We ran r2SCAN on In at the Cu(111)/3C-SiC(111) coincidence interface with Si-terminated SiC (one solute atom per 0.72 nm², matched at 13:9 surface cells, rotated by 13.9°, SiC strained by -1.4% and -1.4%) (remark: not checked against measurements; an idealized interface, with no sites tried inside the SiC; the conductor would break within itself first; includes a transfer of charge that parted faces wouldn't have) and found that its free-surface segregation energy from a substitutional site in bulk Cu (negative if bound) (solute on the SiC fracture surface) is -1.63 eV. We ran r2SCAN on Ag at the Σ13 (431) symmetric tilt grain boundary about [-111] in fcc Cu (one solute atom per 0.98 nm²) (remark: not checked against measurements) and found that its free-surface segregation energy from a substitutional site in bulk Cu (negative if bound) (solute left where the cleavage finds it) is -0.58 eV. When Ti at the coincidence interface of Cu(111) with Ti-terminated TiN(111) (one solute atom per 0.66 nm², matched at 4:3 surface cells, rotated by 30°, TiN strained by -2.4% and -2.4%) is calculated with r2SCAN (remark: not checked against measurements; an idealized interface, with no sites tried inside the TiN; the conductor would break within itself first), the free-surface segregation energy from a substitutional site in bulk Cu (negative if bound) (solute on the Cu fracture surface) is -0.02 eV. When Cl at the coincidence heterointerface formed by Ta-terminated trigonal Ta$_2$N(0001) and Cu(111) (one solute atom per 0.72 nm², matched at 13:9 surface cells, rotated by 13.9°, Ta2N strained by -1.2% and -1.2%) is calculated with r2SCAN (remark: not checked against measurements; an idealized interface, with no sites tried inside the Ta2N; the conductor would break within itself first), the free-surface segregation energy from a substitutional site in bulk Cu (negative if bound) (solute on the Cu fracture surface) is -3.82 eV. When sulfur at the coincidence-lattice interface between Cu(111) and the N-terminated (000-1) face of wurtzite-structure AlN (one solute atom per 0.72 nm², matched at 13:9 surface cells, rotated by 13.9°, AlN strained by -2.2% and -2.2%) is calculated with r2SCAN (remark: not checked against measurements; an idealized interface, with no sites tried inside the AlN; the fracture surfaces are metastable; the conductor would break within itself first; includes a transfer of charge that parted faces wouldn't have), the free-surface segregation energy from a substitutional site in bulk Cu (negative if bound) (solute on the AlN fracture surface) is -2.29 eV. When Ag at the coincidence interface of Cu(111) with Ru(0001) (one solute atom per 0.72 nm², matched at 13:12 surface cells, rotated by 16.1°, Ru strained by -2.7% and -2.7%) is calculated with r2SCAN (remark: not checked against measurements; an idealized interface, with no sites tried inside the Ru; the conductor would break within itself first), the free-surface segregation energy from a substitutional site in bulk Cu (negative if bound) (solute on the Ru fracture surface) is -0.30 eV. When S at the Cu/β-Si$_3$N$_4$ coincidence phase boundary, (111) plane of Cu against (0001) plane of β-Si$_3$N$_4$ (one solute atom per 0.50 nm², matched at 9:1 surface cells, rotated by 0°, Si3N4 strained by -0.3% and -0.3%) is calculated with r2SCAN (remark: not checked against measurements; an idealized interface, with no sites tried inside the Si3N4; the conductor would break within itself first; the fracture surfaces are metastable; includes a transfer of charge that parted faces wouldn't have), the free-surface segregation energy from a substitutional site in bulk Cu (negative if bound) (solute on the Si3N4 fracture surface) is -1.38 eV. We ran r2SCAN on P at the Cu(111)/α-quartz SiO$_2$(0001) coincidence interface with O-terminated SiO$_2$ (one solute atom per 0.66 nm², matched at 4:1 surface cells, rotated by 0°, SiO2 strained by 2.8% and 2.8%) (remark: not checked against measurements; an idealized interface, with no sites tried inside the SiO2; the conductor would break within itself first; the bare oxygen-rich face may have a lower form) and found that its free-surface segregation energy from a substitutional site in bulk Cu (negative if bound) (solute on the Cu fracture surface) is -1.60 eV. When Mg dopant at the coincident-lattice interphase boundary between Cu(111) and body-centred cubic Ta(110) (one solute atom per 0.78 nm², matched at 14:10 surface cells, rotated by 10.2°, Ta strained by 3.1% and -2.7%) is calculated with r2SCAN (remark: not checked against measurements; an idealized interface, with no sites tried inside the Ta; the conductor would break within itself first), the free-surface segregation energy from a substitutional site in bulk Cu (negative if bound) (solute on the Cu fracture surface) is -0.58 eV. When Ni at the Cu/TaN coincidence phase boundary, (111) plane of Cu against the Ta-terminated (0001) plane of WC-type TaN (one solute atom per 0.66 nm², matched at 4:3 surface cells, rotated by 30°, TaN strained by -0.6% and -0.6%) is calculated with r2SCAN (remark: not checked against measurements; an idealized interface, with no sites tried inside the TaN; the host has moments that may be an artifact; the conductor would break within itself first), the free-surface segregation energy from a substitutional site in bulk Cu (negative if bound) (solute on the Cu fracture surface) is 0.03 eV.